Simulation summary

With DFT-PBEsol, we obtain for Hf at the (11-22)[1-100] symmetric tilt grain boundary in hcp Ru (one solute atom per 0.95 nm²) (remark: the same calculation in r2SCAN missed its lab check) an energy change on moving the solute from a substitutional site in bulk Ru to the most stable segregation site of -0.57 eV.
With DFT-r2SCAN, we obtain for Cr segregated to the coincidence interface between Ru(0001) and Si-terminated 3C-SiC(111) (substituting on the most open Ru site, one solute atom per 0.76 nm², matched at 4:3 surface cells, rotated by 30°, SiC strained by 1.4% and 1.4%) (remark: not checked against measurements; an idealized interface, with no sites tried inside the SiC) an E_seg vs. substitutional solute in bulk Ru (E_seg < 0: segregation favored) of -0.38 eV.